Simulation summary

LAK ΔSCF on r2SCAN geometries gives an O atom (neighbours Zn at 1.93 Å (which has 3 O), Zn at 2.03 Å (4 O), In at 2.06 Å (4 O), Zn at 2.15 Å (4 O); 2.59 Å from the defect) at interstitial H (charge -1; as H on metal; nearest metals Zn at 1.7 Å, Zn at 1.7 Å, Zn at 1.8 Å, In at 2.9 Å and Zn at 3.3 Å) in amorphous In-Ga-Zn oxide (In:Ga:Zn = 5:1:6) (remark: not checked against measurements; a learned potential made the glass; usually not the lowest form at this charge; includes a lasting rearrangement of the glass; without the cell's charged background, about 0.2 eV higher per unit of positive charge) a ΔBE(O 1s) relative to the O mean in the defect-free film of 0.19 eV.